DFT results

We ran r2SCAN+rVV10 on MeSO3H adsorbed on α-cristobalite SiO2(101) with 4.9 single silanols per nm² (adsorbed as the whole molecule, 0.61 per square nanometre) (remark: this method missed its lab check) and found that its adsorption energy (negative if bound) is -1.00 eV.
We ran vdW-DF2 on SiH2(NMe2)2 adsorbed on bare TiN(100) (adsorbed as the whole molecule, 0.86 per square nanometre) (remark: the same calculation in r2SCAN+rVV10 missed its lab check) and found that its adsorption energy (negative if bound) is -1.46 eV.
When Ti(OiPr)4 adsorbed on bare C54-TiSi2(001) (adsorbed as the whole molecule, 0.64 per square nanometre) is calculated with rev-vdW-DF2 (remark: not checked against measurements; the thin slab distorts; the surface is metastable, as it has a lower form), the adsorption energy (negative if bound) is -3.65 eV.
We ran r2SCAN+rVV10 on HfCp(NMe2)3 adsorbed on Si(100)-(2×1), with one F on each dimer atom (adsorbed as the whole molecule, 0.85 per square nanometre) (remark: not checked against measurements; partly dissociated, with a bond stretched by over 18%; at best metastable, as a reacted form is lower in r2SCAN+rVV10) and found that its adsorption energy (negative if bound) is -1.25 eV.
When InMe3 adsorbed on β-Si3N4(0001) with 6.0 OH and 6.0 NH per nm² (coverage 0.67 per nm², intact) is calculated with RPBE-D3//r2SCAN+rVV10 (remark: not checked against measurements; the surface is metastable, as it has a lower form), the adsorption energy (negative if bound) is -0.61 eV.
We ran ωB97M-V//r2SCAN+rVV10 on MeSH adsorbed on a free monolayer of MoS2 (adsorbed as the whole molecule, 0.72 per square nanometre) (remark: not checked against measurements) and found that its adsorption energy (negative if bound) is -0.30 eV.
We ran rev-vdW-DF2 on adsorbed H2 on Co(0001) (remark: this method missed its lab check) and found that its adsorption energy (negative if bound) is -0.29 eV.
When PCl3 adsorbed on hydroxylated α-Al2O3(0001), with 15.3 bridging OH per nm² (coverage 0.73 per nm², intact) is calculated with ωB97M-V//r2SCAN+rVV10 (remark: not checked against measurements; at best metastable, as a reacted form is lower in r2SCAN+rVV10), the adsorption energy (negative if bound) is -0.59 eV.